First-principles data

intermetallic Mg₃Ag₇Ga₂ (I4/mmm); r²SCAN; density of states within about 0.4 eV of the Fermi level 0.254 states/eV per atom
Sc2TeSe (R3m), P substituting for Te, 1 in 7; HSE; density of states within about 0.4 eV of the Fermi level 0.281 states/eV per atom
intermetallic WRh₆Sn (P4/mmm), Ta substitutional on W, 1 of 4 replaced; r²SCAN; density of states within about 0.4 eV of the Fermi level 0.647 states/eV per atom
TaSi2 (P3212), Li substituting for Si, 1 in 18; LDA; density of states within about 0.4 eV of the Fermi level 0.277 states/eV per atom
TaNi₉Sb₂ (tantalum nickel antimonide) (P4/mmm), Ti substitutional on Ta, 1 of 4 replaced; GGA-PBEsol; density of states within about 0.4 eV of the Fermi level 0.644 states/eV per atom
L12 Ni3Ge (Pm-3m), Nb substituting for Ni, 1 in 24; r²SCAN; density of states within about 0.4 eV of the Fermi level 0.664 states/eV per atom
intermetallic Ru₄Rh (P3̄m1), Au substitutional on Ru (site 4 of 4), 4.17% Au doping; GGA-PBEsol; density of states within about 0.4 eV of the Fermi level 0.920 states/eV per atom
NaBa₂Ta₃O₉ (sodium barium tantalum oxide) (P3̄m1); rMGGAC; density of states within about 0.4 eV of the Fermi level 0.196 states/eV per atom
Ba2Mg6Ge3 (P31m), Si substituting for Ge, 1 in 9; GGA-PBEsol; density of states within about 0.4 eV of the Fermi level 0.394 states/eV per atom
NpIr₂Si₂ (neptunium iridium silicide) (Cmme), neutral missing Ir atom (5-fold site), 30-atom supercell; MS-B86bl (remark: not the ground state); density of states within about 0.4 eV of the Fermi level 0.964 states/eV per atom; spin polarisation near the Fermi level 48.35 %; net spin moment of the cell 20.67 μB; largest spin moment on one atom 3.443 μB
intermetallic CaLa₃Pt₈ (R3m); HSE12s; density of states within about 0.4 eV of the Fermi level 0.430 states/eV per atom
Ag2GeTe3 (Cm), neutral Te-on-Ge antisite, 30-atom cell; r²SCAN; density of states within about 0.4 eV of the Fermi level 0.172 states/eV per atom